Computed values

* B2 AuZn (space group Pm-3m): DFT (PBE) formation energy -0.2 eV per atom; vs measured: formation enthalpy = -46.1 kJ/mol (298 K)
* Rh₃PtNi₂Al₆ (space group P4mm), -1.5% equibiaxial strain in (001): DFT (PBEsol) cell volume per atom 13 Å³ per atom
* LiSrP (space group P6̄2m), lattice parameters set to LiBaP values: DFT (PBEsol) lowest zone-center optical phonon frequency (negative if imaginary) 84.35 cm-1, ⟨ε∞⟩ 8.255
* Zn2SeTe (space group R3m): PET-OMat-S (machine-learned potential) bulk modulus 48 GPa
* Ba₂TiTaO₆ (space group P4/mmm), -1.5% equibiaxial strain in (001): r2SCAN meta-GGA DOS near EF (about ±0.2 eV) 0.235 states/eV per atom
* WS₃ (space group P4/ncc): DFT (PBEsol) energy difference ΔE with respect to the P6/mmm phase -272.6 meV per atom
* PdSiC (space group F-43m): DFT (PBEsol) DOS near EF (about ±0.2 eV) 0.470 states/eV per atom, mean carrier speed at the Fermi energy 5.142 10⁵ m/s
* Ni2In-type Fe₂Ge: DFT (PBEsol) unit cell dimension a 4.071 Å, cell length c 4.932 Å, crystal density 8.649 g/cm3, mean nearest-neighbor separation 2.389 Å; vs measured: a = 4.03, c = 5.02 Å (NiAs type, composition may deviate from nominal)